First-principles data

According to DFT-LDA, BaNiCu2 (R3m, rhombohedral) has an electronic DOS in a window of about ±0.2 eV centered on the Fermi energy of 0.568 states/eV per atom and a Fermi velocity averaged over the Fermi surface of 4.643 10⁵ m/s. At the vdW-DF level, the Au2In3(0001) surface (P6_3/mmc, hexagonal) (13.2 Å thick) shows a calculated electronic band gap of 0.00 eV. At the r2SCAN meta-GGA level, W3Te4 (R-3) shows a cell volume per atom of 26.6 Å³/atom. According to GGA-PBEsol, the Zr2Ni3CuGa2(11-20) surface (P3m1, trigonal) (8.2 Å thick) has a surface energy σ of 2.08 J/m². According to rev-vdW-DF2, the CaAg3In(100) surface (I4mm, tetragonal) (6.2 Å thick) has an electronic DOS in a window of about ±0.2 eV centered on the Fermi energy of 0.599 states/eV per atom. At the PET-OMAD-S (machine-learned potential) level, NbPt4Pd2 (C2/m, monoclinic) shows a formation energy per atom of -0.40 eV per atom. At the GGA-PBEsol level, the Y2GaTe(10-10) surface (R-3m, rhombohedral) (9.3 Å thick) shows a mean NN distance of 2.867 Å, a vertical distance between the film's topmost and bottommost nuclei of 8.149 Å and a separation of the closest pair of atoms of 2.543 Å. According to r2SCAN meta-GGA, the BaMgSi(010) surface (Pnma, orthorhombic) (11.9 Å thick) has a conduction band minimum below the vacuum level of 2.66 eV. According to HSE06 hybrid DFT, the Mo2RhNi(110) surface (Pmmm, orthorhombic) (4.4 Å thick) has a work function φ of 4.78 eV. According to BEEF-vdW, HfPt2Cu (Pmmn) has an electronic DOS in a window of about ±0.2 eV centered on the Fermi energy of 0.377 states/eV per atom. According to GGA-PBEsol, a (100)-oriented slab of Zr4PtCu (ca. 10 Å thick, outermost zirconium exchanged for titanium) has a mean NN distance of 2.664 Å, a geometric thickness (center to center of the outermost atoms) of 7.732 Å and a dNN between a substituted site and the rest of the film of 2.562 Å. According to GGA-PBEsol, Si2GeO6 (C2, monoclinic) has a calculated electronic band gap of 4.68 eV. According to GGA-PBEsol, neutral Ni on the Ga site (12-fold site) in YNi4Ga6 (P-6m2, hexagonal) (vs. pure elements, 33 atoms/cell) has a formation enthalpy of 0.64 eV. According to GGA-PBEsol, a neutral missing Pd atom in Ba8Pd3Cu (R-3m, rhombohedral) (24-atom supercell) has an electronic DOS in a window of about ±0.4 eV centered on the Fermi energy of 0.846 states/eV per atom. At the GGA-PBEsol level, the (010) surface of UCdO4 (Cmmm) (14.1 Å film) shows a conduction band minimum below the vacuum level of 4.88 eV. At the MACE-MPA-0 (machine-learned potential) level, Zr5Se2S2 (C2/m, monoclinic) shows a vt (polycrystal) of 2.347 km s⁻¹ and a ΘD (elastic) of 282.1 K.